DFT results

Ge_Ga substituent at a Ga dangling-bond site with three N back-bonds near the Si<sub>3</sub>N<sub>4</sub>/polar-Al<sub>0.25</sub>Ga<sub>0.75</sub>N interfaces, 0.6 Å inside Al<sub>0.25</sub>Ga<sub>0.75</sub>N from interface 1, where its (0001) metal face meets Si<sub>3</sub>N<sub>4</sub>
functional: r2SCAN
remark: one site in one model; shallow levels aren't counted
q(E<sub>F</sub> = E<sub>VBM</sub>), Al<sub>0.25</sub>Ga<sub>0.75</sub>N: 2 e
stable charge state at the CBM of Al<sub>0.25</sub>Ga<sub>0.75</sub>N: 0.00 e